Computed values

With DFT (r2SCAN), we obtain for InAuPt₂ (#47) a formation energy per atom of -0.31 eV/atom.